gaseous Mg(OH)(Me-amd), name: (N,N'-dimethylacetamidinato)(hydroxo)magnesium by binary-encounter-Bethe (BEB) theory on G0W0 levels//ωB97X-D3(BJ) (remark: not checked against measurements) => total ionisation cross section σ_ion for 70 eV electrons 20.3 Å², total ionisation cross section σ_ion for 100 eV electrons 19.8 Å², total ionisation cross section σ_ion for 200 eV electrons 15.8 Å², total ionisation cross section σ_ion for 500 eV electrons 9.31 Å², total ionisation cross section σ_ion for 1000 eV electrons 5.65 Å²
SiO2(101) (α-cristobalite, 4.9 single silanols/nm²), band of the bend of CH bonded to two C and O (2 modes per cell) at the reacting site after the step O-HfCl3* + iPrOH → O-HfCl2(OiPr)* + HCl (earlier: HfCl4 binds at O-H and loses Cl as HCl), lateral cell size 1.6 nm² by DFT (PBEsol) (remark: such values missed their lab check in r2SCAN+rVV10; another conformer than in r2SCAN+rVV10; the product may have lower forms) => intensity-weighted mean harmonic frequency 1297 cm^-1
shorted capacitor of tetragonal (P4mm) PbTiO3 (001) on SrO-ended SrRuO3(001) and under SrO-ended SrVO3(001), 17 cation planes thick, ending in TiO2, cubic perovskite SrRuO3 and cubic perovskite SrVO3 strained to fit the film, abrupt single-domain model, polarized away from the top interface by r2SCAN+rVV10 (remark: the same calculation in HSE06 missed its lab check; carriers spilled into the film in r2SCAN+rVV10, so barriers and fields reflect a pinned band edge, not the interface) => conduction-band offset from the electrode Fermi level (P away from the interface) 0.98 eV, electron barrier Φ_e at the interface with positive bound polarization charge -0.29 eV, hole injection barrier at the electrode from which the polarization points away 0.98 eV, φ_Bp at the interface where P points from the film into the electrode 2.25 eV
a-In–Ga–Zn–O with cation ratio In:Ga:Zn = 3:2:1, O atom (bonded to 1 In and 2 Ga; 2.44 Å from the defect) at an O vacancy (charge +2; the missing O was bonded to 1 In, 2 Ga and 1 Zn; nearest metals In at 2.3 Å, Zn at 2.4 Å, Ga at 2.6 Å, Ga at 2.7 Å and Ga at 3.1 Å) by HSE06 on r2SCAN geometries (remark: such values missed their lab check; a learned potential made the glass) => ¹⁷O quadrupolar coupling constant C_Q 5.10 MHz
the gas-phase protolysis Mo((CH3)3CN)2(N(CH3)2)2 + CH3CH(CH3)OH → Mo(CH3CH(CH3)O)((CH3)3CN)2(N(CH3)2) + HN(CH3)2 by r2SCAN-D4//ωB97X-D3(BJ) (remark: the same calculation in ωB97M-V missed its lab check on transition metals' reaction enthalpies) => 298 K reaction enthalpy -35.8 kJ/mol
oxygen vacancy in amorphous mixed Ga–Zn oxide, metal ratio Ga:Zn = 5:1, N = 174 atoms, sample 5 by DD-PBE0 (remark: a learned potential made the glass; not checked against measurements; corrected for the glass's own relaxation) => long-range E_m from the lowest-energy site in the +2 charge state 1.44 eV
amorphous La2O3, reaction La-O + NH3 → La-NH2 + H-O of one molecule with one La-O bond, lowest found in a search over such bonds by rev-vdW-DF2 on r2SCAN+rVV10 geometries (remark: the same calculation in r2SCAN+rVV10 missed its lab check on reaction energies; a learned potential made the glass; the search is unsure in glasses with a metal; the attacked bond doesn't fully break) => ΔE_rxn (vs. free molecule + empty glass, negative = favourable) -0.74 eV
a-In–Ga–Zn–O with cation ratio In:Ga:Zn = 2:1:2, In atom (bonded to 5 O at 2.07 to 2.23 Å) (the lower in coupling of 2 such), defect-free quenched configuration #5 by r2SCAN with semicore states (remark: such values missed their lab check, which had only other elements; a learned potential made the glass) => C_Q(¹¹⁵In) -216 MHz
cubic cadmium telluride, As_Cd center by DD-RSH-CAM (remark: a lower state may be missing) => full width at half maximum of the emission band at 300 K for hole capture at charge 0 0.48 eV
amorphous SiO2 on amorphous InGaZnO4, O atom (bonded to 1 Si at 1.63 Å and 2 In at 2.10 to 2.47 Å; 2.9 Å from the defect's centre; 1.5 Å into the amorphous InGaZnO4 from the interface) at an O vacancy with added N (charge 0; spin moment 1 μB; 1.3 Å into the amorphous InGaZnO4 from the interface) in a stack by PBEsol ΔSCF on HSE06 geometries (remark: atoms' shifts narrowly missed their lab check; one small model of the interface; the mean of any spin-split line) => O 1s core-level shift relative to the same atom in the defect-free structure -0.28 eV
wurtzite aluminum nitride, Y_Al-Zr_Al pair, charge state +1 by r2SCAN meta-GGA (remark: such values missed their lab check) => initial-state shift in N 1s core-electron binding energy (ΔCEBE) from its perfect-crystal value, for a single atom 4.2 Å from the defect center 1.13 eV
reaction Ti(CH3)2(Cp)* → Ti(CH3)2* + (Cp)* on Si/Ti-terminated C54-TiSi2(131) (axes a < b < c) by rev-vdW-DF2 (remark: a much lower path may exist; DFT didn't follow the whole path) => breaking Ti-C bond distance at the TS 2.44 Å, absolute value of the transition-state imaginary frequency, frozen slab 52 cm^-1, net adsorbate charge at the transition state from Bader analysis -1.20 e, E_ZPE(TS) − E_ZPE(IS) -0.20 eV
zinc-blende GaSb (F-43m), vacancy of Sb next to interstitial H, in its lowest form at each charge by r2SCAN meta-GGA (remark: not checked against measurements) => (2+/0) charge transition level above the VBM 0.01 eV, pressure coefficient of the energy separation from the VBM up to the (+2/0) level -106 meV/GPa, pressure coefficient of E_C − ε(+2/0) 248 meV/GPa
a-InGaO (In:Ga = 1:5), O atom (neighbours Ga at 1.87 Å (which has 5 O), Ga at 1.97 Å (4 O), In at 2.03 Å (6 O); 3.56 Å from the defect) at an O vacancy (charge 0; the missing O was bonded to 4 Ga; nearest metals Ga at 1.9 Å, Ga at 1.9 Å, Ga at 2.4 Å, Ga at 2.8 Å and Ga at 3.1 Å) by r2SCAN with a full core hole (remark: such values missed their lab check; a learned potential made the glass; includes a lasting rearrangement of the glass) => O K-edge NEXAFS onset shift referenced to the same atom without the defect -0.96 eV, O K-edge XAS spectral centroid relative to that of the same atom in the absence of the defect 0.21 eV
(10-10) face of GaN, capped with one F per top-layer Ga and one H per top-layer N, after adsorbing 8.1 HF per nm², removal of one surface atom as NH3(g), lateral cell area of 0.99 nm² by r2SCAN+rVV10 (remark: not checked against measurements; a rebuilt layer, which a real surface needn't reach; an upper bound) => energy of removal at the most favourable site found, using surface ligands where any are needed 1.95 eV
Ru(0001) with 1 ML of H in fcc sites, N atom (bonded to 2 C and Si) of intact adsorbed SiH3(NMe2), adsorbed at a surface density of 0.99 × 10¹⁴ per cm² by PBEsol ΔSCF on r2SCAN+rVV10 geometries (remark: not checked against measurements) => core-level N 1s binding-energy shift (relative to N bonded to 2 C and Si in gaseous SiH3(NMe2), after adding the adsorbate-free surface's work function) -0.76 eV